Simulation summary

When the first transition state of Hf-O bond breaking in the aqueous etching of HfO2 by H3PO4 (modeled with the Hf(OH)3-OHf(OH)3 cluster) (3 further explicit waters, etchant at 1 mol/L, a path on which the metal first binds the new group; at this point: Hf-O forms) is calculated with ωB97M-V/SMD//B3LYP-D4, the Wiberg bond index (WBI) for the Hf-O bond to the departing group is 0.51 and the Wiberg bond order of the Hf–O bond being formed is 0.06.